Calculated properties

According to r2SCAN, francisite-type ErCu3O8Se2Cl (remark: 4f levels left out) has an energy above the convex hull of 0.0 meV atom⁻¹, a density ρ of 5.50 g/cc and a net magnetisation without the 4f contribution of 3 μB per formula unit.